1. C49-titanium disilicide, (001) surface, thickness t = 5.3 Å: PW91 (remark: doubtful: it includes the strain energy of another functional's geometry) surface energy 1.61 J/m²
2. CdSiBi2 [I-42d], (110) surface, 4.6 Å film: DFT (PBEsol) surface energy 0.36 J/m²
3. C40 NbSi2 [P6222], (0001) surface, 4.4 Å film: DFT (PBEsol) surface energy 2.36 J/m²
4. rutile manganese(II) fluoride, (001) surface, thickness t = 9.9 Å: PBEsol+U (remark: not the ground state) surface energy 0.84 J/m²
5. Co3Ni [P4/mmm], (110) surface, thickness t = 6.9 Å: MACE-MPA-0 (machine-learned potential) surface energy 2.53 J/m²
6. Zr2CN [R-3m], (11-20) surface, 4.9 Å film: PET-MAD-S 1.6 (machine-learned potential) surface energy 3.36 J/m²
7. NbCo3 [P63/mmc], (10-10) surface, thickness t = 9.0 Å: DFT-LDA (remark: doubtful: it includes the strain energy of another functional's geometry) surface energy 3.25 J/m²
8. manganese selenite (MnSeO3) [Pnma], (100) surface, thickness t = 6.0 Å: r2SCAN meta-GGA (remark: not the ground state) surface energy 0.53 J/m²
9. InGa2As3 [Imm2], (010) surface, thickness t = 18.7 Å: DFT (PBE) surface energy 0.54 J/m²
10. BaFe2S3 [Cmcm], (110) surface, thickness t = 13.5 Å: DFT (PBE) (remark: doubtful) surface energy 0.33 J/m²
11. lithium chloride (LiCl) [P63mc], (11-20) surface, thickness t = 9.8 Å: r²SCAN+D4 (remark: doubtful: it includes the strain energy of another functional's geometry) surface energy 0.29 J/m²
12. orthorhombic nickel germanide [Pnma], (100) surface, thickness t = 13.5 Å: DFT (PBE) surface energy 1.71 J/m²